DFT results

When monoclinic Se2S (C2) is calculated with PBE0 (remark: doubtful: it includes the strain energy of another functional's geometry), the energy of mixing from Se and S in the P3121 structure is 35.42 meV/atom.